Relaxed structures from a DFT study of these cases:
- a 2-atom Re cluster on bare TaC(100)
- a single Re adatom on bare TaC(100)
- a 3-atom Re cluster on bare TaC(100)
- a 4-atom Re cluster on bare TaC(100)
- a 5-atom Re cluster on bare TaC(100)
- a 6-atom Re cluster on bare TaC(100)

They can include metastable forms and reference structures, such as a clean host or a free molecule. Learned potentials proposed many of the starting structures, and made any amorphous part.

A slab (C52ReTa52, net moment 0.8 μB), relaxed in r2SCAN+rVV10 with the first 52 atoms held:
105
Lattice="11.3545 0 0 0 11.3545 0 0 0 25.2" pbc="T T F"
C 0 0 2
Ta 2.184 0.437 2
C 4.367 0.873 2
Ta 6.551 1.31 2
C 8.734 1.747 2
Ta 10.918 2.184 2
C 1.747 2.62 2
Ta 3.93 3.057 2
C 6.114 3.494 2
Ta 8.298 3.93 2
C 10.481 4.367 2
Ta 1.31 4.804 2
C 3.494 5.24 2
Ta 5.677 5.677 2
C 7.861 6.114 2
Ta 10.044 6.551 2
C 0.873 6.987 2
Ta 3.057 7.424 2
C 5.24 7.861 2
Ta 7.424 8.298 2
C 9.608 8.734 2
Ta 0.437 9.171 2
C 2.62 9.608 2
Ta 4.804 10.044 2
C 6.987 10.481 2
Ta 9.171 10.918 2
Ta 0 0 4.227
C 2.184 0.437 4.227
Ta 4.367 0.873 4.227
C 6.551 1.31 4.227
Ta 8.734 1.747 4.227
C 10.918 2.184 4.227
Ta 1.747 2.62 4.227
C 3.93 3.057 4.227
Ta 6.114 3.494 4.227
C 8.298 3.93 4.227
Ta 10.481 4.367 4.227
C 1.31 4.804 4.227
Ta 3.494 5.24 4.227
C 5.677 5.677 4.227
Ta 7.861 6.114 4.227
C 10.044 6.551 4.227
Ta 0.873 6.987 4.227
C 3.057 7.424 4.227
Ta 5.24 7.861 4.227
C 7.424 8.298 4.227
Ta 9.608 8.734 4.227
C 0.437 9.171 4.227
Ta 2.62 9.608 4.227
C 4.804 10.044 4.227
Ta 6.987 10.481 4.227
C 9.171 10.918 4.227
Ta 2.185 0.43 6.398
Ta 6.567 1.335 6.423
Ta 10.894 2.2 6.424
Ta 3.933 3.059 6.388
Ta 1.308 4.802 6.388
Ta 5.702 5.661 6.424
Ta 10.028 6.526 6.424
Ta 3.056 7.431 6.398
Ta 7.426 8.295 6.388
Ta 0.444 9.172 6.398
Ta 4.798 10.043 6.398
Ta 9.169 10.92 6.388
C 11.353 0.003 6.477
C 4.37 0.875 6.477
C 8.737 1.738 6.493
C 1.744 2.617 6.476
C 6.106 3.491 6.493
Ta 8.298 3.93 6.526
C 10.49 4.37 6.493
C 3.498 5.244 6.476
C 7.858 6.122 6.493
C 0.871 6.986 6.477
C 5.243 7.859 6.477
C 9.611 8.73 6.476
C 2.621 9.608 6.471
C 6.984 10.485 6.476
Ta 4.364 0.859 8.546
Ta 1.758 2.608 8.542
Ta 3.484 5.253 8.542
Ta 0.876 7.002 8.546
Ta 5.226 7.864 8.546
Ta 9.62 8.745 8.542
Ta 2.62 9.608 8.545
Ta 6.975 10.471 8.542
Ta 0.015 11.352 8.546
Ta 8.746 1.691 8.632
Ta 6.058 3.482 8.632
C 8.298 3.93 8.566
Ta 10.537 4.378 8.632
Ta 7.85 6.17 8.632
C 2.179 0.437 8.725
C 6.539 1.298 8.716
C 10.931 2.172 8.716
C 3.932 3.058 8.736
C 1.309 4.803 8.736
C 5.665 5.689 8.715
C 10.056 6.563 8.716
C 3.062 7.424 8.725
C 7.425 8.297 8.736
C 0.437 9.167 8.725
C 4.804 10.049 8.725
C 9.17 10.919 8.736
Re 8.298 3.932 10.435

A slab (C52ReTa52, net moment 0.6 μB), relaxed in RPBE with the first 52 atoms held:
105
Lattice="11.3545 0 0 0 11.3545 0 0 0 25.2" pbc="T T F"
C 0 0 2
Ta 2.184 0.437 2
C 4.367 0.873 2
Ta 6.551 1.31 2
C 8.734 1.747 2
Ta 10.918 2.184 2
C 1.747 2.62 2
Ta 3.93 3.057 2
C 6.114 3.494 2
Ta 8.298 3.93 2
C 10.481 4.367 2
Ta 1.31 4.804 2
C 3.494 5.24 2
Ta 5.677 5.677 2
C 7.861 6.114 2
Ta 10.044 6.551 2
C 0.873 6.987 2
Ta 3.057 7.424 2
C 5.24 7.861 2
Ta 7.424 8.298 2
C 9.608 8.734 2
Ta 0.437 9.171 2
C 2.62 9.608 2
Ta 4.804 10.044 2
C 6.987 10.481 2
Ta 9.171 10.918 2
Ta 0 0 4.227
C 2.184 0.437 4.227
Ta 4.367 0.873 4.227
C 6.551 1.31 4.227
Ta 8.734 1.747 4.227
C 10.918 2.184 4.227
Ta 1.747 2.62 4.227
C 3.93 3.057 4.227
Ta 6.114 3.494 4.227
C 8.298 3.93 4.227
Ta 10.481 4.367 4.227
C 1.31 4.804 4.227
Ta 3.494 5.24 4.227
C 5.677 5.677 4.227
Ta 7.861 6.114 4.227
C 10.044 6.551 4.227
Ta 0.873 6.987 4.227
C 3.057 7.424 4.227
Ta 5.24 7.861 4.227
C 7.424 8.298 4.227
Ta 9.608 8.734 4.227
C 0.437 9.171 4.227
Ta 2.62 9.608 4.227
C 4.804 10.044 4.227
Ta 6.987 10.481 4.227
C 9.171 10.918 4.227
Ta 2.183 0.431 6.431
Ta 3.933 3.059 6.422
Ta 1.306 4.802 6.422
Ta 3.057 7.43 6.431
Ta 7.426 8.294 6.422
Ta 0.442 9.17 6.431
Ta 4.798 10.044 6.431
Ta 9.169 10.921 6.422
C 11.353 0 6.503
C 4.367 0.874 6.504
Ta 6.563 1.333 6.458
C 8.734 1.74 6.524
Ta 10.895 2.196 6.459
C 1.744 2.618 6.502
C 6.106 3.493 6.524
C 10.488 4.367 6.524
C 3.496 5.243 6.502
Ta 5.7 5.664 6.459
C 7.86 6.122 6.524
Ta 10.031 6.528 6.459
C 0.873 6.986 6.504
C 5.241 7.861 6.504
C 9.61 8.732 6.502
C 2.62 9.607 6.497
C 6.985 10.484 6.502
Ta 8.297 3.93 6.56
Ta 4.362 0.859 8.602
Ta 1.756 2.608 8.597
C 8.297 3.93 8.624
Ta 3.483 5.253 8.597
Ta 0.878 7.001 8.602
Ta 5.226 7.865 8.602
Ta 9.62 8.744 8.597
Ta 2.62 9.607 8.601
Ta 6.974 10.471 8.597
Ta 0.014 11.35 8.602
Ta 8.744 1.692 8.697
Ta 6.059 3.483 8.697
Ta 10.535 4.377 8.697
Ta 7.85 6.168 8.697
C 2.178 0.437 8.796
C 6.536 1.295 8.78
C 10.933 2.169 8.78
C 3.93 3.058 8.808
C 1.31 4.802 8.808
C 5.661 5.691 8.78
C 10.058 6.566 8.78
C 3.062 7.424 8.796
C 7.425 8.298 8.808
C 0.436 9.166 8.796
C 4.804 10.049 8.796
C 9.169 10.918 8.808
Re 8.297 3.932 10.505

A slab (C52ReTa52), relaxed in PBEsol with the first 52 atoms held:
105
Lattice="11.3545 0 0 0 11.3545 0 0 0 25.2" pbc="T T F"
C 0 0 2
Ta 2.184 0.437 2
C 4.367 0.873 2
Ta 6.551 1.31 2
C 8.734 1.747 2
Ta 10.918 2.184 2
C 1.747 2.62 2
Ta 3.93 3.057 2
C 6.114 3.494 2
Ta 8.298 3.93 2
C 10.481 4.367 2
Ta 1.31 4.804 2
C 3.494 5.24 2
Ta 5.677 5.677 2
C 7.861 6.114 2
Ta 10.044 6.551 2
C 0.873 6.987 2
Ta 3.057 7.424 2
C 5.24 7.861 2
Ta 7.424 8.298 2
C 9.608 8.734 2
Ta 0.437 9.171 2
C 2.62 9.608 2
Ta 4.804 10.044 2
C 6.987 10.481 2
Ta 9.171 10.918 2
Ta 0 0 4.227
C 2.184 0.437 4.227
Ta 4.367 0.873 4.227
C 6.551 1.31 4.227
Ta 8.734 1.747 4.227
C 10.918 2.184 4.227
Ta 1.747 2.62 4.227
C 3.93 3.057 4.227
Ta 6.114 3.494 4.227
C 8.298 3.93 4.227
Ta 10.481 4.367 4.227
C 1.31 4.804 4.227
Ta 3.494 5.24 4.227
C 5.677 5.677 4.227
Ta 7.861 6.114 4.227
C 10.044 6.551 4.227
Ta 0.873 6.987 4.227
C 3.057 7.424 4.227
Ta 5.24 7.861 4.227
C 7.424 8.298 4.227
Ta 9.608 8.734 4.227
C 0.437 9.171 4.227
Ta 2.62 9.608 4.227
C 4.804 10.044 4.227
Ta 6.987 10.481 4.227
C 9.171 10.918 4.227
Ta 2.183 0.432 6.389
Ta 6.565 1.334 6.414
Ta 10.894 2.198 6.414
Ta 3.935 3.06 6.386
Ta 1.306 4.801 6.386
Ta 5.701 5.663 6.414
Ta 10.03 6.527 6.414
Ta 3.057 7.428 6.389
Ta 7.427 8.293 6.386
Ta 0.441 9.171 6.389
Ta 4.8 10.045 6.389
Ta 9.168 10.922 6.386
C -0.001 0.001 6.46
C 4.368 0.875 6.46
C 8.736 1.738 6.479
C 1.743 2.618 6.459
C 6.105 3.492 6.479
Ta 8.298 3.93 6.489
C 10.49 4.368 6.479
C 3.498 5.243 6.458
C 7.86 6.123 6.479
C 0.872 6.986 6.46
C 5.242 7.86 6.46
C 9.611 8.73 6.458
C 2.62 9.608 6.456
C 6.985 10.485 6.458
Ta 4.364 0.861 8.523
Ta 1.756 2.609 8.52
C 8.298 3.93 8.521
Ta 3.484 5.252 8.52
Ta 0.876 7 8.523
Ta 5.228 7.864 8.523
Ta 9.619 8.744 8.52
Ta 2.62 9.608 8.523
Ta 6.976 10.472 8.52
Ta 0.013 11.352 8.523
Ta 8.742 1.706 8.618
Ta 6.074 3.486 8.618
Ta 10.521 4.375 8.618
Ta 7.853 6.154 8.618
C 2.179 0.437 8.701
C 6.534 1.289 8.679
C 10.939 2.167 8.679
C 3.936 3.06 8.716
C 1.305 4.801 8.716
C 5.656 5.694 8.679
C 10.061 6.572 8.679
C 3.061 7.424 8.7
C 7.427 8.292 8.716
C 0.437 9.167 8.701
C 4.804 10.049 8.701
C 9.168 10.923 8.716
Re 8.297 3.931 10.367

A slab (C52Re2Ta52, net moment 2.1 μB), relaxed in r2SCAN+rVV10 with the first 52 atoms held:
106
Lattice="11.3545 0 0 0 11.3545 0 0 0 25.2" pbc="T T F"
C 0 0 2
Ta 2.184 0.437 2
C 4.367 0.873 2
Ta 6.551 1.31 2
C 8.734 1.747 2
Ta 10.918 2.184 2
C 1.747 2.62 2
Ta 3.93 3.057 2
C 6.114 3.494 2
Ta 8.298 3.93 2
C 10.481 4.367 2
Ta 1.31 4.804 2
C 3.494 5.24 2
Ta 5.677 5.677 2
C 7.861 6.114 2
Ta 10.044 6.551 2
C 0.873 6.987 2
Ta 3.057 7.424 2
C 5.24 7.861 2
Ta 7.424 8.298 2
C 9.608 8.734 2
Ta 0.437 9.171 2
C 2.62 9.608 2
Ta 4.804 10.044 2
C 6.987 10.481 2
Ta 9.171 10.918 2
Ta 0 0 4.227
C 2.184 0.437 4.227
Ta 4.367 0.873 4.227
C 6.551 1.31 4.227
Ta 8.734 1.747 4.227
C 10.918 2.184 4.227
Ta 1.747 2.62 4.227
C 3.93 3.057 4.227
Ta 6.114 3.494 4.227
C 8.298 3.93 4.227
Ta 10.481 4.367 4.227
C 1.31 4.804 4.227
Ta 3.494 5.24 4.227
C 5.677 5.677 4.227
Ta 7.861 6.114 4.227
C 10.044 6.551 4.227
Ta 0.873 6.987 4.227
C 3.057 7.424 4.227
Ta 5.24 7.861 4.227
C 7.424 8.298 4.227
Ta 9.608 8.734 4.227
C 0.437 9.171 4.227
Ta 2.62 9.608 4.227
C 4.804 10.044 4.227
Ta 6.987 10.481 4.227
C 9.171 10.918 4.227
Ta 2.174 0.415 6.412
Ta 6.546 1.325 6.389
Ta 10.918 2.184 6.398
Ta 3.935 3.042 6.39
Ta 8.307 3.952 6.412
Ta 1.293 4.812 6.395
Ta 5.697 5.675 6.392
Ta 3.037 7.435 6.395
Ta 7.445 8.286 6.395
Ta 4.785 10.047 6.392
Ta 9.188 10.91 6.395
C -0.001 0.001 6.49
C 4.364 0.87 6.472
C 8.732 1.752 6.475
C 1.75 2.615 6.475
C 6.117 3.497 6.472
C 10.482 4.367 6.49
C 3.498 5.235 6.473
C 7.863 6.118 6.492
C 0.883 6.978 6.488
C 5.241 7.861 6.476
C 9.598 8.744 6.488
C 2.618 9.604 6.492
C 6.983 10.486 6.473
Ta 10.057 6.573 6.555
Ta 0.424 9.149 6.555
Ta 4.364 0.884 8.543
Ta 8.712 1.742 8.544
Ta 1.769 2.625 8.544
Ta 6.118 3.483 8.543
Ta 3.528 5.223 8.536
Ta 5.24 7.861 8.54
Ta 6.953 10.499 8.536
Ta -0.001 0.07 8.595
Ta 10.482 4.297 8.595
Ta 7.803 6.096 8.599
C 10.043 6.55 8.642
C 0.438 9.171 8.643
Ta 2.678 9.626 8.599
C 2.184 0.427 8.742
C 6.546 1.32 8.715
C 10.918 2.184 8.743
C 3.935 3.047 8.715
C 8.297 3.94 8.742
C 1.346 4.774 8.708
C 5.678 5.678 8.727
Ta 0.978 6.91 8.698
C 3.089 7.397 8.709
C 7.392 8.325 8.709
Ta 9.504 8.812 8.698
C 4.803 10.043 8.727
C 9.136 10.948 8.708
Re 10.261 6.881 10.519
Re 0.219 8.839 10.519

A slab (C52Re2Ta52, net moment 2.3 μB), relaxed in r2SCAN+rVV10 with the first 52 atoms held:
106
Lattice="11.3545 0 0 0 11.3545 0 0 0 25.2" pbc="T T F"
C 0 0 2
Ta 2.184 0.437 2
C 4.367 0.873 2
Ta 6.551 1.31 2
C 8.734 1.747 2
Ta 10.918 2.184 2
C 1.747 2.62 2
Ta 3.93 3.057 2
C 6.114 3.494 2
Ta 8.298 3.93 2
C 10.481 4.367 2
Ta 1.31 4.804 2
C 3.494 5.24 2
Ta 5.677 5.677 2
C 7.861 6.114 2
Ta 10.044 6.551 2
C 0.873 6.987 2
Ta 3.057 7.424 2
C 5.24 7.861 2
Ta 7.424 8.298 2
C 9.608 8.734 2
Ta 0.437 9.171 2
C 2.62 9.608 2
Ta 4.804 10.044 2
C 6.987 10.481 2
Ta 9.171 10.918 2
Ta 0 0 4.227
C 2.184 0.437 4.227
Ta 4.367 0.873 4.227
C 6.551 1.31 4.227
Ta 8.734 1.747 4.227
C 10.918 2.184 4.227
Ta 1.747 2.62 4.227
C 3.93 3.057 4.227
Ta 6.114 3.494 4.227
C 8.298 3.93 4.227
Ta 10.481 4.367 4.227
C 1.31 4.804 4.227
Ta 3.494 5.24 4.227
C 5.677 5.677 4.227
Ta 7.861 6.114 4.227
C 10.044 6.551 4.227
Ta 0.873 6.987 4.227
C 3.057 7.424 4.227
Ta 5.24 7.861 4.227
C 7.424 8.298 4.227
Ta 9.608 8.734 4.227
C 0.437 9.171 4.227
Ta 2.62 9.608 4.227
C 4.804 10.044 4.227
Ta 6.987 10.481 4.227
C 9.171 10.918 4.227
Ta 2.183 0.437 6.414
C 8.746 1.759 6.445
Ta 10.928 2.179 6.385
Ta 3.948 3.046 6.412
Ta 8.297 3.931 6.387
Ta 1.325 4.808 6.396
Ta 5.674 5.652 6.404
Ta 10.047 6.576 6.404
Ta 3.041 7.42 6.395
Ta 7.425 8.297 6.387
Ta 0.419 9.182 6.412
Ta 4.794 10.048 6.385
C 6.976 10.469 6.445
C 11.347 0.006 6.488
C 4.375 0.868 6.488
Ta 6.585 1.287 6.511
C 1.759 2.622 6.473
C 6.126 3.48 6.487
C 10.491 4.382 6.468
C 3.499 5.233 6.472
C 7.861 6.114 6.47
C 0.868 6.995 6.472
C 5.23 7.846 6.468
C 9.595 8.748 6.487
C 2.608 9.606 6.473
Ta 9.136 10.941 6.512
Ta 1.756 2.632 8.544
Ta 10.521 4.434 8.536
Ta 3.486 5.226 8.546
Ta 7.861 6.114 8.539
Ta 0.881 7.002 8.546
Ta 5.201 7.793 8.536
Ta 2.611 9.596 8.544
Ta 0.036 0.005 8.569
Ta 4.332 0.868 8.568
Ta 8.864 1.924 8.573
Ta 6.116 3.516 8.568
Ta 9.605 8.711 8.568
Ta 6.858 10.304 8.573
C 2.183 0.437 8.746
C 10.966 2.22 8.708
C 3.956 3.047 8.733
C 8.321 3.972 8.707
C 1.325 4.812 8.721
C 5.681 5.662 8.734
C 10.04 6.566 8.734
C 3.042 7.416 8.721
C 7.4 8.256 8.707
C 0.411 9.181 8.733
C 4.756 10.007 8.708
C 6.591 1.282 8.846
C 9.13 10.946 8.845
Re 7.861 0.437 10.431
Re 7.859 0.44 12.677

A slab (C52Re2Ta52, net moment 1.7 μB), relaxed in RPBE with the first 52 atoms held:
106
Lattice="11.3545 0 0 0 11.3545 0 0 0 25.2" pbc="T T F"
C 0 0 2
Ta 2.184 0.437 2
C 4.367 0.873 2
Ta 6.551 1.31 2
C 8.734 1.747 2
Ta 10.918 2.184 2
C 1.747 2.62 2
Ta 3.93 3.057 2
C 6.114 3.494 2
Ta 8.298 3.93 2
C 10.481 4.367 2
Ta 1.31 4.804 2
C 3.494 5.24 2
Ta 5.677 5.677 2
C 7.861 6.114 2
Ta 10.044 6.551 2
C 0.873 6.987 2
Ta 3.057 7.424 2
C 5.24 7.861 2
Ta 7.424 8.298 2
C 9.608 8.734 2
Ta 0.437 9.171 2
C 2.62 9.608 2
Ta 4.804 10.044 2
C 6.987 10.481 2
Ta 9.171 10.918 2
Ta 0 0 4.227
C 2.184 0.437 4.227
Ta 4.367 0.873 4.227
C 6.551 1.31 4.227
Ta 8.734 1.747 4.227
C 10.918 2.184 4.227
Ta 1.747 2.62 4.227
C 3.93 3.057 4.227
Ta 6.114 3.494 4.227
C 8.298 3.93 4.227
Ta 10.481 4.367 4.227
C 1.31 4.804 4.227
Ta 3.494 5.24 4.227
C 5.677 5.677 4.227
Ta 7.861 6.114 4.227
C 10.044 6.551 4.227
Ta 0.873 6.987 4.227
C 3.057 7.424 4.227
Ta 5.24 7.861 4.227
C 7.424 8.298 4.227
Ta 9.608 8.734 4.227
C 0.437 9.171 4.227
Ta 2.62 9.608 4.227
C 4.804 10.044 4.227
Ta 6.987 10.481 4.227
C 9.171 10.918 4.227
Ta 2.177 0.419 6.445
Ta 6.547 1.323 6.423
Ta 10.918 2.183 6.432
Ta 3.934 3.044 6.423
Ta 8.304 3.949 6.445
Ta 1.292 4.812 6.428
Ta 5.692 5.673 6.426
Ta 3.036 7.434 6.428
Ta 7.444 8.287 6.428
Ta 4.789 10.048 6.426
Ta 9.189 10.909 6.428
C 0.001 0.001 6.518
C 4.365 0.872 6.498
C 8.733 1.75 6.502
C 1.748 2.617 6.502
C 6.115 3.495 6.498
C 10.48 4.365 6.518
C 3.496 5.237 6.5
C 7.861 6.116 6.52
C 0.879 6.98 6.52
C 5.24 7.861 6.502
C 9.602 8.742 6.52
C 2.62 9.606 6.52
C 6.985 10.485 6.5
Ta 10.055 6.57 6.588
Ta 0.426 9.151 6.588
Ta 4.365 0.884 8.599
Ta 8.713 1.743 8.599
Ta 1.767 2.624 8.599
Ta 6.116 3.483 8.599
Ta 3.524 5.223 8.592
Ta 5.24 7.861 8.595
Ta 6.957 10.499 8.592
Ta 0.001 0.07 8.651
Ta 10.48 4.296 8.651
Ta 7.8 6.094 8.654
C 10.042 6.55 8.708
C 0.439 9.171 8.708
Ta 2.681 9.628 8.654
C 2.186 0.428 8.813
C 6.547 1.319 8.785
C 10.918 2.183 8.814
C 3.934 3.048 8.785
C 8.295 3.939 8.813
C 1.341 4.774 8.78
C 5.674 5.678 8.796
Ta 0.972 6.914 8.758
C 3.088 7.4 8.781
C 7.393 8.321 8.781
Ta 9.509 8.808 8.758
C 4.807 10.044 8.796
C 9.139 10.948 8.78
Re 10.254 6.87 10.609
Re 0.227 8.851 10.609

A slab (C52Re2Ta52, net moment 0.9 μB), relaxed in PBEsol with the first 52 atoms held:
106
Lattice="11.3545 0 0 0 11.3545 0 0 0 25.2" pbc="T T F"
C 0 0 2
Ta 2.184 0.437 2
C 4.367 0.873 2
Ta 6.551 1.31 2
C 8.734 1.747 2
Ta 10.918 2.184 2
C 1.747 2.62 2
Ta 3.93 3.057 2
C 6.114 3.494 2
Ta 8.298 3.93 2
C 10.481 4.367 2
Ta 1.31 4.804 2
C 3.494 5.24 2
Ta 5.677 5.677 2
C 7.861 6.114 2
Ta 10.044 6.551 2
C 0.873 6.987 2
Ta 3.057 7.424 2
C 5.24 7.861 2
Ta 7.424 8.298 2
C 9.608 8.734 2
Ta 0.437 9.171 2
C 2.62 9.608 2
Ta 4.804 10.044 2
C 6.987 10.481 2
Ta 9.171 10.918 2
Ta 0 0 4.227
C 2.184 0.437 4.227
Ta 4.367 0.873 4.227
C 6.551 1.31 4.227
Ta 8.734 1.747 4.227
C 10.918 2.184 4.227
Ta 1.747 2.62 4.227
C 3.93 3.057 4.227
Ta 6.114 3.494 4.227
C 8.298 3.93 4.227
Ta 10.481 4.367 4.227
C 1.31 4.804 4.227
Ta 3.494 5.24 4.227
C 5.677 5.677 4.227
Ta 7.861 6.114 4.227
C 10.044 6.551 4.227
Ta 0.873 6.987 4.227
C 3.057 7.424 4.227
Ta 5.24 7.861 4.227
C 7.424 8.298 4.227
Ta 9.608 8.734 4.227
C 0.437 9.171 4.227
Ta 2.62 9.608 4.227
C 4.804 10.044 4.227
Ta 6.987 10.481 4.227
C 9.171 10.918 4.227
Ta 2.178 0.421 6.4
Ta 6.546 1.322 6.383
Ta 10.918 2.184 6.392
Ta 3.935 3.045 6.384
Ta 8.303 3.946 6.4
Ta 1.296 4.811 6.389
Ta 5.693 5.675 6.386
Ta 3.039 7.432 6.389
Ta 7.442 8.289 6.389
Ta 4.788 10.047 6.386
Ta 9.186 10.91 6.389
C 0.001 0.003 6.471
C 4.366 0.871 6.455
C 8.733 1.751 6.458
C 1.748 2.616 6.458
C 6.115 3.496 6.455
C 10.48 4.365 6.471
C 3.497 5.236 6.457
C 7.861 6.115 6.472
Ta 10.057 6.573 6.512
C 0.883 6.979 6.468
C 5.241 7.861 6.458
C 9.599 8.743 6.468
Ta 0.424 9.149 6.512
C 2.621 9.606 6.472
C 6.984 10.485 6.457
Ta 4.366 0.884 8.522
Ta 8.715 1.742 8.522
Ta 1.766 2.625 8.522
Ta 6.116 3.483 8.521
Ta 3.522 5.226 8.517
Ta 5.241 7.861 8.519
Ta 6.96 10.496 8.517
Ta 0 0.071 8.565
Ta 10.481 4.296 8.565
Ta 7.8 6.094 8.568
C 10.04 6.548 8.609
C 0.441 9.174 8.609
Ta 2.682 9.628 8.568
C 2.185 0.426 8.719
C 6.548 1.319 8.694
C 10.918 2.184 8.719
C 3.933 3.048 8.694
C 8.296 3.941 8.719
C 1.34 4.776 8.693
C 5.675 5.678 8.704
Ta 0.968 6.919 8.663
C 3.086 7.401 8.694
C 7.396 8.32 8.694
Ta 9.513 8.803 8.663
C 4.806 10.044 8.704
C 9.142 10.945 8.693
Re 10.261 6.879 10.476
Re 0.22 8.843 10.476

A slab (C52Re2Ta52, net moment 2.2 μB), relaxed in RPBE with the first 52 atoms held:
106
Lattice="11.3545 0 0 0 11.3545 0 0 0 25.2" pbc="T T F"
C 0 0 2
Ta 2.184 0.437 2
C 4.367 0.873 2
Ta 6.551 1.31 2
C 8.734 1.747 2
Ta 10.918 2.184 2
C 1.747 2.62 2
Ta 3.93 3.057 2
C 6.114 3.494 2
Ta 8.298 3.93 2
C 10.481 4.367 2
Ta 1.31 4.804 2
C 3.494 5.24 2
Ta 5.677 5.677 2
C 7.861 6.114 2
Ta 10.044 6.551 2
C 0.873 6.987 2
Ta 3.057 7.424 2
C 5.24 7.861 2
Ta 7.424 8.298 2
C 9.608 8.734 2
Ta 0.437 9.171 2
C 2.62 9.608 2
Ta 4.804 10.044 2
C 6.987 10.481 2
Ta 9.171 10.918 2
Ta 0 0 4.227
C 2.184 0.437 4.227
Ta 4.367 0.873 4.227
C 6.551 1.31 4.227
Ta 8.734 1.747 4.227
C 10.918 2.184 4.227
Ta 1.747 2.62 4.227
C 3.93 3.057 4.227
Ta 6.114 3.494 4.227
C 8.298 3.93 4.227
Ta 10.481 4.367 4.227
C 1.31 4.804 4.227
Ta 3.494 5.24 4.227
C 5.677 5.677 4.227
Ta 7.861 6.114 4.227
C 10.044 6.551 4.227
Ta 0.873 6.987 4.227
C 3.057 7.424 4.227
Ta 5.24 7.861 4.227
C 7.424 8.298 4.227
Ta 9.608 8.734 4.227
C 0.437 9.171 4.227
Ta 2.62 9.608 4.227
C 4.804 10.044 4.227
Ta 6.987 10.481 4.227
C 9.171 10.918 4.227
Ta 2.183 0.437 6.448
Ta 10.926 2.18 6.418
Ta 3.947 3.047 6.447
Ta 8.297 3.93 6.419
Ta 1.323 4.808 6.43
Ta 5.675 5.656 6.438
Ta 10.047 6.572 6.438
Ta 3.044 7.42 6.429
Ta 7.424 8.298 6.419
Ta 0.42 9.181 6.447
Ta 4.796 10.047 6.418
C 11.347 0.006 6.516
C 4.374 0.868 6.516
Ta 6.582 1.29 6.549
C 8.745 1.757 6.48
C 1.758 2.622 6.5
C 6.125 3.481 6.515
C 10.49 4.38 6.495
C 3.498 5.234 6.499
C 7.861 6.114 6.497
C 0.869 6.994 6.499
C 5.232 7.848 6.495
C 9.597 8.747 6.515
C 2.609 9.606 6.5
C 6.977 10.47 6.48
Ta 9.14 10.938 6.55
Ta 0.032 0.006 8.625
Ta 4.336 0.868 8.625
Ta 8.849 1.904 8.635
Ta 1.757 2.631 8.599
Ta 6.117 3.514 8.624
Ta 10.518 4.427 8.591
Ta 3.488 5.228 8.602
Ta 7.861 6.114 8.593
Ta 0.879 7 8.602
Ta 5.204 7.801 8.591
Ta 9.605 8.714 8.625
Ta 2.61 9.597 8.599
Ta 6.872 10.324 8.635
C 2.183 0.437 8.815
C 10.961 2.218 8.771
C 3.953 3.048 8.8
C 8.32 3.968 8.771
C 1.323 4.811 8.792
C 5.682 5.662 8.804
C 10.04 6.566 8.804
C 3.044 7.417 8.792
C 7.402 8.26 8.771
C 0.414 9.18 8.8
C 4.761 10.01 8.771
C 6.588 1.284 8.961
C 9.134 10.944 8.961
Re 7.861 0.437 10.568
Re 7.86 0.439 12.819

A slab (C52Re2Ta52, net moment 2.2 μB), relaxed in PBEsol with the first 52 atoms held:
106
Lattice="11.3545 0 0 0 11.3545 0 0 0 25.2" pbc="T T F"
C 0 0 2
Ta 2.184 0.437 2
C 4.367 0.873 2
Ta 6.551 1.31 2
C 8.734 1.747 2
Ta 10.918 2.184 2
C 1.747 2.62 2
Ta 3.93 3.057 2
C 6.114 3.494 2
Ta 8.298 3.93 2
C 10.481 4.367 2
Ta 1.31 4.804 2
C 3.494 5.24 2
Ta 5.677 5.677 2
C 7.861 6.114 2
Ta 10.044 6.551 2
C 0.873 6.987 2
Ta 3.057 7.424 2
C 5.24 7.861 2
Ta 7.424 8.298 2
C 9.608 8.734 2
Ta 0.437 9.171 2
C 2.62 9.608 2
Ta 4.804 10.044 2
C 6.987 10.481 2
Ta 9.171 10.918 2
Ta 0 0 4.227
C 2.184 0.437 4.227
Ta 4.367 0.873 4.227
C 6.551 1.31 4.227
Ta 8.734 1.747 4.227
C 10.918 2.184 4.227
Ta 1.747 2.62 4.227
C 3.93 3.057 4.227
Ta 6.114 3.494 4.227
C 8.298 3.93 4.227
Ta 10.481 4.367 4.227
C 1.31 4.804 4.227
Ta 3.494 5.24 4.227
C 5.677 5.677 4.227
Ta 7.861 6.114 4.227
C 10.044 6.551 4.227
Ta 0.873 6.987 4.227
C 3.057 7.424 4.227
Ta 5.24 7.861 4.227
C 7.424 8.298 4.227
Ta 9.608 8.734 4.227
C 0.437 9.171 4.227
Ta 2.62 9.608 4.227
C 4.804 10.044 4.227
Ta 6.987 10.481 4.227
C 9.171 10.918 4.227
Ta 2.183 0.437 6.401
C 8.748 1.761 6.435
Ta 10.933 2.183 6.375
Ta 3.948 3.047 6.403
Ta 8.298 3.935 6.376
Ta 1.326 4.809 6.388
Ta 5.675 5.653 6.393
Ta 10.046 6.575 6.393
Ta 3.041 7.418 6.388
Ta 7.423 8.293 6.376
Ta 0.419 9.181 6.403
Ta 4.789 10.045 6.375
C 6.974 10.467 6.435
C 11.348 0.006 6.472
C 4.374 0.867 6.472
Ta 6.584 1.289 6.495
C 1.761 2.623 6.456
C 6.126 3.481 6.471
C 10.492 4.383 6.451
C 3.5 5.233 6.456
C 7.861 6.114 6.454
C 0.867 6.995 6.456
C 5.23 7.845 6.451
C 9.595 8.747 6.471
C 2.606 9.605 6.456
Ta 9.138 10.939 6.496
Ta 0.035 0.009 8.543
Ta 4.332 0.864 8.543
Ta 8.869 1.931 8.544
Ta 1.76 2.632 8.521
Ta 6.12 3.518 8.544
Ta 10.521 4.432 8.513
Ta 3.489 5.227 8.524
Ta 7.861 6.114 8.516
Ta 0.878 7.001 8.524
Ta 5.2 7.796 8.513
Ta 9.601 8.71 8.544
Ta 2.607 9.596 8.521
Ta 6.853 10.297 8.544
C 2.183 0.437 8.718
C 10.97 2.222 8.684
C 3.959 3.046 8.708
C 8.322 3.975 8.685
C 1.326 4.812 8.698
C 5.681 5.661 8.707
C 10.04 6.567 8.707
C 3.041 7.415 8.698
C 7.4 8.253 8.685
C 0.408 9.182 8.708
C 4.752 10.006 8.684
C 6.595 1.278 8.831
C 9.127 10.95 8.831
Re 7.861 0.437 10.38
Re 7.86 0.439 12.582
